Simulation summary

Within HSE06 on r2SCAN geometries, an O atom (bonded to 1 Ga and 2 Zn; 3.78 Å from the defect) at interstitial H (charge +1; as a hydroxyl; nearest metals Zn at 2.4 Å, Zn at 2.4 Å, Ga at 2.7 Å, In at 2.9 Å and Zn at 3.4 Å) in a-InGaZnO4 at a low density of 4.75 g/cm³ (remark: such values missed their lab check; a learned potential made the glass) is found to have a ¹⁷O quadrupole coupling constant (C_Q) of 4.20 MHz.